Calculated properties

According to r²SCAN+rVV10//rev-vdW-DF2, CH$_2$CHO on the (0001) surface of ruthenium (remark: the same calculation in rev-vdW-DF2 missed its lab check) has a formation energy referenced to gas-phase CH$_4$, H$_2$O and H$_2$ of 1.53 eV.